Simulation summary

Y3PtNi8 [Cm] | DFT-HSE06 | density of states within about 0.4 eV of the Fermi energy: 0.576 states/eV per atom
Sc2Cu6Ge [C2/m] | DFT-r2SCAN | mass density: 6.994 g/cm³ | average nearest-neighbour interatomic distance: 2.446 angstrom | lattice parameter a: 8.535 angstrom | cell parameter along the b axis: 5.253 angstrom | cell length c: 5.835 angstrom | β angle of the conventional unit cell: 99.18 °